- Si DB (three Si back bonds) with the DB atom replaced by N near the Si$_2$N$_2$O/Si(001) interface, 1.0 Å into the Si from interface 2: r²SCAN (remark: one site in one model; one charge is only metastable; the same calculation in HSE06 missed its lab check) 0/-1 trap level above the silicon valence band edge 0.86 eV, -1/-2 trap level above the silicon valence band edge 1.19 eV
- silicon vacancy (V_Si) in the vicinity of the Si(111)-SiO$_2$ interface, 7.8 Å into the Si from interface 2, at a site bonded to 4 Si: TASK (remark: one site in one model; one charge is only metastable; a nearby site is lower; a lower state of another sort isn't counted; the same calculation in HSE06 missed its lab check) +1/0 trap level above the silicon valence band edge -0.23 eV
- O-vacancy–H complex near the interface of Al-doped HfO$_2$/SiO$_2$ on Si(001), 0.5 Å into the amorphous SiO2 from interface 2, the first interface of SiO2 with HfO2: TASK (remark: one site in one model; the passivant doesn't stay bonded at the defect; includes a wider rearrangement of the stack; the same calculation in HSE06 missed its lab check) +1/-1 trap level above the silicon valence band edge 0.34 eV
- Pt on Si's site with added H near the interface of Si3N4 on Si(001), 3.9 Å into the Si from interface 1: HISS (remark: one site in one model; not checked against measurements) +1/0 trap level above the silicon valence band edge 0.34 eV, 0/-1 trap level above the silicon valence band edge 0.70 eV
- substitutional B on the Si site with added H near the HfO$_2$/Si(001) interface, 3.1 Å into the Si from interface 1, the upper (001) face of Si against HfO2: r²SCAN (remark: one site in one model; one charge is only metastable; the passivant doesn't stay bonded at the defect; the same calculation in HSE06 missed its lab check) -1/-2 trap level above the silicon valence band edge 1.30 eV